DFT results

When SnPtS2Se2 (No. 6) (constrained to the TiPtS2Se2 lattice) is calculated with rev-vdW-DF2, the mean distance to the nearest neighbour is 2.476 Å and the mean distance from the Sn site to its 6 nearest neighbours is 2.633 Å.
When Sr3As2O8 (No. 166) (constrained to the Sr3Nb2O8 lattice) is calculated with r²SCAN, the mean distance to the nearest neighbour is 1.890 Å and the mean distance from the As site to its 4 nearest neighbours is 1.714 Å.
When RbTe3 (C2/m) (on the lattice of KTe3) is calculated with GGA-PBEsol, the mean distance to the nearest neighbour is 3.019 Å and the mean distance from the Rb site to its 9 nearest neighbours is 3.780 Å.
When TaRhNiZn (No. 119) (constrained to the TaRhPtZn lattice) is calculated with r²SCAN, the mean distance to the nearest neighbour is 2.735 Å and the mean distance from the Ni site to its 12 nearest neighbours is 2.763 Å.
When rocksalt cadmium monoxide (under biaxial strain of +2% in the (001) plane, other dimensions fixed) is calculated with r²SCAN, the mean distance to the nearest neighbour is 2.353 Å, the shortest distance from O to its first shell of neighbours is 2.353 Å and the longest distance from O to its first shell of neighbours is 2.400 Å.
When MnZn (No. 123) (up-up-down spin configuration) is calculated with GGA-PBEsol, the mean distance to the nearest neighbour is 2.593 Å.
We ran r²SCAN on V2WN3 (No. 143) (under biaxial strain of +2% in the (0001) plane, other dimensions fixed) and found that its mean distance to the nearest neighbour is 1.997 Å, its shortest distance from V to its first shell of neighbours is 1.934 Å and its longest distance from V to its first shell of neighbours is 2.099 Å.
We ran r²SCAN on Y3Co7Cu2 (No. 166) (constrained to the Y3Co7Pt2 lattice) and found that its mean distance to the nearest neighbour is 2.616 Å and its mean distance from the Cu site to its 12 nearest neighbours is 2.725 Å.
When ordered Mo0.75W0.25Te2 (No. 44) (under biaxial strain of +1.5% in the (010) plane, other dimensions fixed) is calculated with r2SCAN+rVV10, the mean distance to the nearest neighbour is 2.735 Å, the shortest distance from Te to its first shell of neighbours is 2.734 Å and the longest distance from Te to its first shell of neighbours is 2.739 Å.
When Co7Pd (No. 187) (under biaxial strain of +1% in the (10-10) plane, other dimensions fixed) is calculated with GGA-PBEsol, the mean distance to the nearest neighbour is 2.474 Å, the shortest distance from Co to its first shell of neighbours is 2.431 Å and the longest distance from Co to its first shell of neighbours is 2.638 Å.
We ran GGA-PBEsol on InSbSTe2 (No. 44) (constrained to the BiSbSTe2 lattice) and found that its mean distance to the nearest neighbour is 2.912 Å and its mean distance from the In site to its 6 nearest neighbours is 3.061 Å.
We ran HSE on MgZnTe2 (Pmn21) (+3% uniaxial strain along [100], other dimensions held) and found that its mean distance to the nearest neighbour is 2.711 Å, its shortest distance from Zn to its first shell of neighbours is 2.679 Å and its longest distance from Zn to its first shell of neighbours is 2.729 Å.
When Sc6WO12 (No. 148) (under biaxial strain of +2.4% in the (0001) plane, other dimensions fixed) is calculated with HSE, the mean distance to the nearest neighbour is 2.024 Å, the shortest distance from O to its first shell of neighbours is 1.930 Å and the longest distance from O to its first shell of neighbours is 2.271 Å.
When calcium zirconium trioxide (No. 38) (constrained to the PbZrO3 lattice) is calculated with GGA-PBEsol, the mean distance to the nearest neighbour is 2.074 Å and the mean distance from the Ca site to its 5 nearest neighbours is 2.506 Å.
When Ta3W2Mo3 (No. 44) (under biaxial strain of +1% in the (010) plane, other dimensions fixed) is calculated with r²SCAN, the mean distance to the nearest neighbour is 2.756 Å, the shortest distance from W to its first shell of neighbours is 2.712 Å and the longest distance from W to its first shell of neighbours is 3.234 Å.
When Mn2AlGaN (No. 123) (constrained to the Mn2RuGaN lattice) is calculated with GGA-PBEsol, the mean distance to the nearest neighbour is 2.046 Å and the mean distance from the Al site to its 2 nearest neighbours is 2.012 Å.